Relaxed structures from a DFT study of interstitial V at the 90° Shockley partial in Si (Fd-3m)

They can include metastable forms and reference structures, such as a clean host or a free molecule. Learned potentials proposed many of the starting structures, and made any amorphous part.

The defect in the dipole's cell (Si576V, charge +2, net moment 3 μB), relaxed in r2SCAN:
577
Lattice="18.8602 -18.9094 0.0129 21.0645 18.9094 -0.0214 0 0 15.3992" pbc="T T T"
Si 19.641 -16.145 0.022
Si 21.83 -15.345 0.023
Si 15.071 -12.991 0.019
Si 21.736 -12.988 0.017
Si 17.293 -12.199 0.02
Si 23.921 -12.161 0.015
Si 10.549 -9.86 0.021
Si 17.26 -9.834 0.016
Si 23.892 -9.82 0.01
Si 19.486 -9.05 0.014
Si 19.516 -6.689 0.014
Si 26.109 -6.703 0.001
Si 8.261 -5.881 0.014
Si 15.07 -5.894 0.008
Si 21.744 -5.899 0.01
Si 28.321 -5.939 0.022
Si 28.36 -3.6 0.029
Si 8.185 -3.508 0.002
Si 15.167 -3.528 0.007
Si 21.847 -3.541 0.01
Si 3.685 -2.754 0.024
Si 17.44 -2.754 0.007
Si 24.081 -2.748 0.001
Si 17.737 -0.405 0.015
Si 1.086 0.402 0.034
Si 19.975 0.4 -0.003
Si 20.259 2.749 0.008
Si 34.015 2.717 0.019
Si 7.337 2.79 0.005
Si 13.743 2.893 0.018
Si 22.508 3.546 0.008
Si 15.953 3.601 0.009
Si 36.228 3.553 0.009
Si 29.361 5.837 0.025
Si 16.019 5.936 0.011
Si 22.619 5.904 0.007
Si 31.608 6.648 0.003
Si 18.229 6.706 0.005
Si 24.862 6.681 0.01
Si 11.615 9.045 -0.009
Si 24.895 9.047 0.007
Si 18.256 9.052 0.008
Si 13.849 9.716 0.026
Si 20.463 9.846 0.002
Si 27.129 9.831 0.018
Si 13.838 12.03 0.045
Si 20.431 12.201 0
Si 27.105 12.206 0.005
Si 16.055 12.92 -0.001
Si 22.638 12.996 -0.001
Si 22.542 15.354 -0.003
Si 18.211 16.176 -0.008
V 32.674 -4.456 0.074
Si 3.351 -0.395 0.085
Si 7.629 0.428 0.075
Si 29.326 3.44 0.051
Si 30.56 -2.812 0.152
Si 13.348 0.611 0.265
Si 31.139 -0.583 0.683
Si 11.134 0.615 1.257
Si 33.339 -0.586 1.672
Si 11.719 -3.423 1.809
Si 10.576 2.866 1.763
Si 16.326 -16.136 1.948
Si 18.529 -15.339 1.949
Si 18.423 -12.983 1.942
Si 25.022 -12.957 1.926
Si 13.897 -12.251 1.942
Si 20.63 -12.195 1.94
Si 13.892 -9.858 1.934
Si 20.595 -9.839 1.936
Si 27.181 -9.819 1.909
Si 16.132 -9.059 1.943
Si 29.402 -9.099 1.932
Si 9.431 -9.038 1.947
Si 22.803 -9.041 1.937
Si 29.388 -6.777 1.923
Si 16.165 -6.683 1.944
Si 22.828 -6.691 1.934
Si 9.436 -6.634 1.934
Si 18.412 -5.905 1.94
Si 25.043 -5.907 1.928
Si 11.687 -5.822 1.873
Si 25.132 -3.556 1.926
Si 18.516 -3.541 1.943
Si 14.056 -2.7 1.911
Si 20.767 -2.749 1.932
Si 21.043 -0.397 1.915
Si 27.604 -0.419 1.885
Si 23.313 0.395 1.866
Si 37.718 0.413 1.927
Si 23.618 2.743 1.921
Si 4.075 2.763 1.938
Si 16.967 2.755 1.939
Si 32.731 3.392 1.936
Si 19.193 3.546 1.935
Si 25.911 3.495 1.919
Si 6.227 3.61 1.908
Si 12.711 3.725 1.924
Si 32.721 5.808 1.925
Si 19.3 5.901 1.932
Si 25.988 5.871 1.924
Si 12.732 6.032 1.935
Si 14.95 6.722 1.939
Si 21.523 6.697 1.931
Si 8.341 6.767 1.865
Si 28.268 9.033 1.942
Si 21.56 9.056 1.931
Si 17.162 9.838 1.932
Si 23.784 9.847 1.929
Si 23.759 12.211 1.928
Si 19.321 12.984 1.925
Si 25.982 13.01 1.93
Si 19.233 15.333 1.942
Si 21.413 16.149 1.924
Si 21.088 18.507 1.931
Si 31.584 -6.011 2.032
Si 4.836 -3.533 1.953
Si 33.776 -2.868 1.954
Si 27.347 -2.775 1.955
Si 7.059 -2.704 1.96
Si 14.529 -0.372 2.012
Si 4.481 0.417 2.005
Si 16.746 0.401 1.963
Si 30.382 2.659 2.035
Si 28.249 6.633 1.964
Si 14.968 9.05 1.971
Si 17.128 12.182 1.953
Si 31.544 -3.64 2.148
Si 6.793 -0.338 2.111
Si 29.795 0.357 2.333
Si 11.233 -0.342 3.465
Si 34.261 0.344 3.696
Si 9.467 3.682 3.698
Si 26.086 -9.07 3.842
Si 26.09 -6.744 3.848
Si 12.792 -6.629 3.828
Si 24.072 -2.755 3.849
Si 10.659 -2.648 3.757
Si 24.288 -0.401 3.825
Si 36.571 -0.41 3.792
Si 26.504 0.378 3.778
Si 33.986 2.712 3.832
Si 13.684 2.781 3.831
Si 22.522 3.542 3.847
Si 36.211 3.537 3.842
Si 9.447 6.006 3.767
Si 24.876 6.686 3.847
Si 24.912 9.062 3.849
Si 22.625 12.987 3.85
Si 18.109 16.154 3.846
Si 19.648 -16.142 3.874
Si 21.834 -15.339 3.874
Si 15.064 -13.005 3.863
Si 21.733 -12.989 3.866
Si 17.288 -12.21 3.865
Si 23.925 -12.193 3.86
Si 10.548 -9.867 3.867
Si 23.886 -9.85 3.857
Si 17.261 -9.846 3.862
Si 19.486 -9.058 3.861
Si 12.776 -9.028 3.851
Si 19.518 -6.699 3.859
Si 28.308 -6.041 3.856
Si 15.054 -5.868 3.867
Si 21.743 -5.902 3.858
Si 8.324 -5.802 3.868
Si 28.314 -3.736 3.855
Si 34.823 -3.624 3.905
Si 15.126 -3.491 3.872
Si 21.845 -3.548 3.852
Si 8.311 -3.387 3.859
Si 3.661 -2.763 3.87
Si 17.42 -2.741 3.869
Si 3.337 -0.403 3.875
Si 17.722 -0.392 3.924
Si 1.107 0.41 3.853
Si 13.429 0.424 3.904
Si 19.993 0.399 3.874
Si 20.272 2.749 3.857
Si 26.983 2.705 3.879
Si 7.293 2.893 3.86
Si 15.901 3.549 3.86
Si 29.356 5.828 3.92
Si 15.996 5.9 3.866
Si 22.63 5.906 3.85
Si 31.608 6.638 3.859
Si 18.209 6.685 3.855
Si 11.64 6.768 3.855
Si 18.244 9.035 3.858
Si 11.633 9.088 3.864
Si 13.848 9.816 3.881
Si 20.45 9.836 3.855
Si 27.151 9.862 3.859
Si 13.856 12.142 3.916
Si 20.419 12.191 3.856
Si 27.148 12.254 3.851
Si 16.03 12.949 3.879
Si 22.526 15.342 3.85
Si 29.319 3.429 3.985
Si 30.43 -2.839 4.077
Si 7.703 0.604 4.127
Si 29.895 -0.58 4.548
Si 9.906 0.607 5.127
Si 27.681 -0.607 5.528
Si 10.443 2.851 5.63
Si 11.71 -3.433 5.742
Si 33.413 -0.423 5.725
Si 37.701 0.402 5.713
Si 8.354 6.746 5.716
Si 21.105 18.513 5.748
Si 16.3 -16.149 5.792
Si 18.509 -15.352 5.796
Si 18.412 -12.994 5.794
Si 25.02 -12.944 5.799
Si 13.941 -12.202 5.788
Si 20.621 -12.205 5.792
Si 13.915 -9.826 5.774
Si 20.585 -9.85 5.789
Si 27.189 -9.831 5.762
Si 22.793 -9.059 5.782
Si 29.394 -9.069 5.797
Si 9.43 -9.045 5.794
Si 16.15 -9.045 5.785
Si 16.18 -6.678 5.781
Si 22.815 -6.713 5.782
Si 29.394 -6.748 5.803
Si 9.434 -6.644 5.79
Si 31.596 -6.004 5.844
Si 18.424 -5.903 5.783
Si 25.027 -5.942 5.775
Si 11.681 -5.83 5.767
Si 25.085 -3.608 5.776
Si 4.82 -3.55 5.786
Si 18.531 -3.545 5.781
Si 27.294 -2.891 5.768
Si 33.705 -2.783 5.798
Si 7.028 -2.707 5.775
Si 14.017 -2.694 5.821
Si 20.78 -2.748 5.78
Si 21.061 -0.399 5.792
Si 4.318 0.41 5.827
Si 16.587 0.407 5.848
Si 23.299 0.407 5.774
Si 16.954 2.749 5.788
Si 4.078 2.774 5.787
Si 23.598 2.756 5.782
Si 19.189 3.539 5.779
Si 25.871 3.532 5.783
Si 32.859 3.514 5.792
Si 6.235 3.631 5.804
Si 12.657 3.582 5.756
Si 12.702 5.926 5.764
Si 19.297 5.898 5.78
Si 25.972 5.897 5.782
Si 32.785 5.887 5.779
Si 14.913 6.694 5.785
Si 21.524 6.688 5.776
Si 28.227 6.669 5.814
Si 14.938 9.035 5.801
Si 21.559 9.048 5.778
Si 28.259 9.053 5.791
Si 17.146 9.812 5.781
Si 23.783 9.835 5.776
Si 17.132 12.152 5.787
Si 23.754 12.2 5.773
Si 19.312 12.989 5.776
Si 25.974 12.996 5.774
Si 19.217 15.345 5.772
Si 21.405 16.151 5.77
Si 31.589 -3.683 5.907
Si 6.526 -0.373 5.887
Si 14.265 -0.333 5.95
Si 30.634 2.692 5.894
Si 31.233 0.387 6.188
Si 9.813 -0.373 7.312
Si 26.767 0.34 7.543
Si 10.409 -2.68 7.6
Si 24.446 -0.407 7.641
Si 34.521 0.378 7.611
Si 9.463 3.674 7.59
Si 9.438 5.996 7.643
Si 19.64 -16.146 7.722
Si 21.828 -15.345 7.723
Si 15.072 -12.991 7.718
Si 21.736 -12.989 7.716
Si 17.293 -12.198 7.72
Si 23.921 -12.161 7.714
Si 10.55 -9.862 7.721
Si 17.261 -9.833 7.716
Si 23.894 -9.819 7.71
Si 12.785 -9.049 7.701
Si 19.487 -9.049 7.714
Si 26.102 -9.039 7.686
Si 12.814 -6.664 7.678
Si 19.518 -6.689 7.713
Si 26.123 -6.7 7.7
Si 8.26 -5.882 7.713
Si 15.07 -5.894 7.708
Si 21.747 -5.899 7.709
Si 28.335 -5.931 7.72
Si 28.379 -3.587 7.728
Si 34.816 -3.634 7.693
Si 8.186 -3.508 7.702
Si 15.168 -3.528 7.707
Si 21.849 -3.541 7.708
Si 3.679 -2.755 7.724
Si 17.442 -2.755 7.706
Si 24.083 -2.749 7.698
Si 17.738 -0.406 7.715
Si 36.728 -0.407 7.668
Si 1.083 0.401 7.735
Si 19.975 0.4 7.696
Si 20.259 2.75 7.708
Si 27.022 2.7 7.669
Si 34.017 2.713 7.719
Si 7.338 2.791 7.704
Si 13.743 2.895 7.718
Si 29.328 3.44 7.749
Si 22.508 3.546 7.707
Si 15.951 3.606 7.708
Si 36.227 3.554 7.709
Si 29.362 5.836 7.725
Si 16.015 5.943 7.71
Si 22.618 5.904 7.706
Si 31.61 6.646 7.703
Si 11.643 6.736 7.684
Si 18.226 6.708 7.705
Si 24.862 6.68 7.709
Si 24.895 9.047 7.706
Si 11.641 9.057 7.69
Si 18.252 9.053 7.708
Si 13.846 9.82 7.725
Si 20.458 9.849 7.701
Si 27.129 9.831 7.718
Si 20.428 12.204 7.7
Si 27.104 12.206 7.705
Si 16.021 12.941 7.693
Si 22.635 12.997 7.699
Si 22.535 15.355 7.697
Si 18.108 16.14 7.694
Si 30.587 -2.841 7.849
Si 3.348 -0.396 7.785
Si 7.63 0.429 7.775
Si 13.831 12.152 7.754
Si 13.348 0.612 7.965
Si 31.135 -0.602 8.368
Si 11.134 0.616 8.957
Si 33.339 -0.599 9.368
Si 11.72 -3.423 9.508
Si 10.577 2.867 9.462
Si 16.325 -16.141 9.646
Si 18.526 -15.341 9.648
Si 18.422 -12.985 9.642
Si 25.021 -12.96 9.625
Si 13.897 -12.251 9.641
Si 20.63 -12.195 9.64
Si 13.893 -9.858 9.633
Si 20.595 -9.839 9.635
Si 27.181 -9.823 9.606
Si 16.132 -9.059 9.642
Si 29.398 -9.102 9.623
Si 9.432 -9.039 9.646
Si 22.803 -9.041 9.636
Si 29.396 -6.783 9.628
Si 16.166 -6.683 9.644
Si 22.831 -6.691 9.634
Si 9.436 -6.634 9.634
Si 18.413 -5.905 9.639
Si 25.047 -5.908 9.625
Si 11.687 -5.822 9.572
Si 25.13 -3.557 9.626
Si 18.517 -3.541 9.642
Si 33.749 -2.888 9.632
Si 27.343 -2.778 9.647
Si 14.057 -2.7 9.61
Si 20.768 -2.749 9.631
Si 21.043 -0.397 9.615
Si 27.605 -0.421 9.586
Si 23.313 0.394 9.565
Si 37.711 0.408 9.618
Si 23.619 2.743 9.62
Si 4.074 2.762 9.637
Si 16.967 2.756 9.636
Si 32.733 3.388 9.636
Si 19.192 3.547 9.635
Si 25.911 3.495 9.617
Si 6.226 3.608 9.607
Si 12.711 3.728 9.623
Si 32.722 5.805 9.626
Si 19.298 5.902 9.631
Si 25.988 5.871 9.624
Si 12.733 6.035 9.631
Si 14.947 6.737 9.636
Si 21.522 6.698 9.63
Si 8.339 6.765 9.563
Si 28.268 9.032 9.641
Si 14.955 9.065 9.644
Si 21.559 9.057 9.628
Si 17.154 9.843 9.63
Si 23.783 9.847 9.629
Si 17.128 12.185 9.621
Si 23.758 12.212 9.626
Si 19.315 12.99 9.624
Si 25.981 13.011 9.63
Si 19.211 15.339 9.618
Si 21.396 16.147 9.621
Si 21.082 18.505 9.631
Si 31.585 -6.018 9.713
Si 4.836 -3.533 9.651
Si 7.059 -2.704 9.659
Si 14.529 -0.372 9.711
Si 4.48 0.416 9.704
Si 16.746 0.402 9.662
Si 30.384 2.658 9.733
Si 28.249 6.633 9.663
Si 31.585 -3.696 9.759
Si 6.792 -0.338 9.81
Si 29.8 0.355 10.017
Si 11.233 -0.342 11.164
Si 34.251 0.332 11.387
Si 9.467 3.681 11.397
Si 26.085 -9.071 11.538
Si 12.792 -6.629 11.528
Si 28.304 -6.044 11.546
Si 24.071 -2.755 11.548
Si 10.659 -2.648 11.456
Si 24.287 -0.401 11.525
Si 36.566 -0.411 11.489
Si 1.107 0.409 11.548
Si 26.503 0.378 11.475
Si 33.984 2.703 11.537
Si 13.684 2.781 11.528
Si 22.522 3.542 11.546
Si 36.209 3.534 11.539
Si 22.63 5.905 11.549
Si 9.446 6.006 11.465
Si 24.875 6.686 11.546
Si 18.243 9.038 11.55
Si 24.912 9.062 11.548
Si 20.419 12.192 11.547
Si 27.148 12.254 11.55
Si 22.527 15.342 11.539
Si 18.104 16.153 11.541
Si 19.648 -16.142 11.572
Si 21.834 -15.339 11.573
Si 15.063 -13.008 11.562
Si 21.732 -12.989 11.565
Si 17.287 -12.212 11.564
Si 23.925 -12.193 11.559
Si 10.548 -9.867 11.567
Si 23.885 -9.851 11.557
Si 17.26 -9.847 11.562
Si 19.486 -9.059 11.56
Si 12.776 -9.029 11.55
Si 19.518 -6.699 11.558
Si 26.086 -6.744 11.551
Si 15.054 -5.868 11.566
Si 21.742 -5.903 11.556
Si 8.324 -5.802 11.567
Si 28.301 -3.738 11.556
Si 34.817 -3.623 11.581
Si 15.127 -3.491 11.572
Si 21.845 -3.548 11.553
Si 8.311 -3.387 11.557
Si 3.661 -2.763 11.567
Si 30.418 -2.827 11.635
Si 17.42 -2.741 11.568
Si 3.337 -0.403 11.573
Si 17.722 -0.391 11.623
Si 13.43 0.424 11.603
Si 19.993 0.398 11.573
Si 20.272 2.749 11.556
Si 26.981 2.704 11.579
Si 7.293 2.893 11.559
Si 15.901 3.549 11.558
Si 29.355 5.828 11.619
Si 15.996 5.9 11.555
Si 31.607 6.638 11.558
Si 18.209 6.687 11.555
Si 11.639 6.767 11.551
Si 11.633 9.087 11.554
Si 13.849 9.812 11.574
Si 20.45 9.837 11.554
Si 27.151 9.862 11.558
Si 13.855 12.137 11.596
Si 16.028 12.951 11.552
Si 22.625 12.987 11.55
Si 29.318 3.428 11.68
Si 7.703 0.603 11.826
Si 29.89 -0.589 12.233
Si 9.906 0.606 12.826
Si 27.679 -0.605 13.225
Si 10.443 2.85 13.329
Si 11.709 -3.433 13.442
Si 33.4 -0.424 13.427
Si 37.705 0.405 13.401
Si 8.355 6.746 13.414
Si 19.239 15.339 13.444
Si 21.109 18.515 13.446
Si 16.301 -16.146 13.489
Si 18.511 -15.352 13.495
Si 18.412 -12.994 13.493
Si 25.02 -12.943 13.498
Si 13.94 -12.204 13.487
Si 20.621 -12.205 13.491
Si 20.584 -9.85 13.488
Si 13.914 -9.828 13.474
Si 27.186 -9.83 13.46
Si 22.792 -9.059 13.481
Si 29.395 -9.072 13.487
Si 9.43 -9.045 13.493
Si 16.149 -9.046 13.484
Si 16.179 -6.679 13.481
Si 22.81 -6.713 13.482
Si 29.376 -6.748 13.506
Si 9.434 -6.644 13.489
Si 31.586 -6.018 13.521
Si 18.424 -5.903 13.482
Si 25.02 -5.941 13.473
Si 11.681 -5.83 13.466
Si 4.82 -3.55 13.483
Si 25.081 -3.607 13.479
Si 31.5 -3.634 13.503
Si 18.529 -3.545 13.481
Si 27.29 -2.888 13.464
Si 33.7 -2.788 13.486
Si 7.029 -2.707 13.474
Si 14.017 -2.694 13.52
Si 20.779 -2.748 13.48
Si 21.06 -0.399 13.492
Si 4.319 0.411 13.525
Si 16.587 0.407 13.547
Si 23.298 0.408 13.473
Si 16.955 2.749 13.485
Si 4.079 2.775 13.486
Si 23.597 2.756 13.482
Si 19.189 3.539 13.478
Si 25.87 3.532 13.482
Si 32.855 3.512 13.491
Si 6.236 3.631 13.503
Si 12.657 3.579 13.455
Si 12.701 5.924 13.46
Si 19.298 5.897 13.478
Si 25.972 5.898 13.482
Si 32.783 5.887 13.479
Si 14.916 6.678 13.482
Si 21.525 6.688 13.475
Si 28.227 6.669 13.513
Si 14.951 9.017 13.475
Si 21.56 9.048 13.475
Si 28.259 9.054 13.49
Si 17.152 9.812 13.481
Si 23.784 9.835 13.475
Si 17.128 12.157 13.457
Si 23.755 12.199 13.471
Si 19.316 12.984 13.475
Si 25.975 12.995 13.474
Si 21.422 16.153 13.466
Si 6.527 -0.373 13.586
Si 14.265 -0.334 13.649
Si 30.629 2.691 13.592
Si 31.219 0.38 13.884
Si 9.813 -0.373 15.012
Si 26.766 0.341 15.241
Si 10.409 -2.68 15.299
Si 24.445 -0.406 15.341
Si 34.518 0.378 15.306
Si 9.463 3.671 15.289
Si 9.434 5.993 15.342
Si 12.785 -9.049 15.401
Si 26.101 -9.041 15.386
Si 12.814 -6.664 15.378
Si 34.937 -3.588 15.392
Si 36.736 -0.38 15.366
Si 27.02 2.701 15.369
Si 11.641 6.723 15.383
